Cr2Pd3Pt5 (Pm), no spin | AM05 (remark: doubtful: it includes the strain energy of another functional's geometry) | energy relative to the FM-initialized state: -21.01 meV per Cr atom
trigonal W2CrTe4Se2 (P3m1, no. 156), ISPIN = 1 | r²SCAN (remark: doubtful: it includes the strain energy of another functional's geometry) | energy relative to the FM-initialized state: 686.8 meV per Cr atom
RaCrS2 (P4/nmm), no spin | DFT-LDA (remark: doubtful: it includes the strain energy of another functional's geometry) | energy relative to the FM-initialized state: 682.3 meV per Cr atom
Cr2Pd3Pt3 (Fmmm), no spin | HSE (remark: doubtful: it includes the strain energy of another functional's geometry) | energy relative to the FM-initialized state: 2262 meV per Cr atom
tetragonal CrGaBr2F (P4/mmm, no. 123), ISPIN = 1 | RPA@r²SCAN (remark: doubtful: it includes the strain energy of another functional's geometry) | energy relative to the FM-initialized state: 2064 meV per Cr atom
monoclinic CrIBr2 (C2, no. 5), AFM, alternating (001) planes | HSE (remark: doubtful: it includes the strain energy of another functional's geometry) | energy relative to the FM-initialized state: -1.13 meV per Cr atom
Hf2Zr2CrN5 (Immm), no spin | DFT-LDA (remark: doubtful: it includes the strain energy of another functional's geometry) | energy relative to the FM-initialized state: 293.5 meV per Cr atom
Cr2Ga2SeS5 (Cm), no spin | DFT-LDA (remark: doubtful: it includes the strain energy of another functional's geometry) | energy relative to the FM-initialized state: 318.1 meV per Cr atom
orthorhombic Zr2Cr2CN3 (Imm2, no. 44), AFM, alternating (001) planes | r²SCAN (remark: doubtful: it includes the strain energy of another functional's geometry) | energy relative to the FM-initialized state: -54.24 meV per Cr atom
tetragonal Cs2CrClBr5 (I4mm, no. 107), ISPIN = 1 | AM05 (remark: doubtful: it includes the strain energy of another functional's geometry) | energy relative to the FM-initialized state: 842.8 meV per Cr atom
layered lithium chromite, AFM, alternating (10-11) planes | PBEsol+U (remark: doubtful: it includes the strain energy of another functional's geometry) | energy relative to the FM-initialized state: 0.82 meV per Cr atom
tetragonal CrPt3 (I4/mmm, no. 139), AFM, alternating (110) planes | r²SCAN (remark: doubtful: it includes the strain energy of another functional's geometry) | energy relative to the FM-initialized state: -68.14 meV per Cr atom
monoclinic CsK2Cr3Te6 (C2/m, no. 12), AFM, alternating (001) planes | HSE (remark: doubtful: it includes the strain energy of another functional's geometry) | energy relative to the FM-initialized state: -6.01 meV per Cr atom
tetragonal Sb2CrO2S3 (I4/mmm, no. 139), ISPIN = 1 | r²SCAN (remark: doubtful: it includes the strain energy of another functional's geometry) | energy relative to the FM-initialized state: 1733 meV per Cr atom
trigonal Cs2LiCrH6 (P-3m1, no. 164), ISPIN = 1 | r²SCAN | energy relative to the FM-initialized state: 2887 meV per Cr atom
monoclinic PdCrSe4 (P2/m, no. 10), AFM, alternating (010) planes | mBEEF (remark: doubtful: it includes the strain energy of another functional's geometry) | energy relative to the FM-initialized state: 41.99 meV per Cr atom
cubic CrZn3Se4 (P-43m, no. 215), AFM, alternating (111) planes | r²SCAN (remark: doubtful: it includes the strain energy of another functional's geometry) | energy relative to the FM-initialized state: 7.30 meV per Cr atom
La3Cr2N6 (I4/mmm), no spin | MS-PBEl (remark: doubtful: it includes the strain energy of another functional's geometry) | energy relative to the FM-initialized state: 207.9 meV per Cr atom
tetragonal CrPt6Au (P4/mmm, no. 123), AFM, alternating (110) planes | r²SCAN (remark: doubtful) | energy relative to the FM-initialized state: -33.46 meV per Cr atom
rhombohedral BaCrF6 (R-3m, no. 166), AFM, alternating (0001) planes | DFT-LDA (remark: doubtful: it includes the strain energy of another functional's geometry) | energy relative to the FM-initialized state: 23.55 meV per Cr atom
tetragonal CrAu6In (P4/mmm, no. 123), AFM, alternating (100) planes | r²SCAN-L (remark: doubtful: it includes the strain energy of another functional's geometry) | energy relative to the FM-initialized state: 24.51 meV per Cr atom
orthorhombic Sr2Cr2O5 (Pmmm, no. 47), AFM, alternating (001) planes | DFT-LDA | energy relative to the FM-initialized state: -116.3 meV per Cr atom
tetragonal LaCrCl2F4 (I4/mmm, no. 139), ISPIN = 1 | r²SCAN-L (remark: doubtful: it includes the strain energy of another functional's geometry) | energy relative to the FM-initialized state: 2548 meV per Cr atom
CrZr2NbN4 (I-4m2), spins alternating (101) planes | OFR2 (remark: doubtful: it includes the strain energy of another functional's geometry) | energy relative to the FM-initialized state: 64.01 meV per Cr atom